Crystal	Space group	System	Functional	Remark	Result
Sc2ZnO4 spinel	-	Zn self-interstitial	r²SCAN with HSE06 band edges	further charges may be stable	transition level above valence band (+2/0) 4.38 eV; transition level below conduction band (+2/0) 0.50 eV
GaBiTe	Cm	N on the Te site, 2a position with (x, y, z) = (0.25, 0, 0.68)	r²SCAN+rVV10 with HSE06 band edges	-	transition level above valence band (0/-1) 0.17 eV; transition level below conduction band (0/-1) 1.33 eV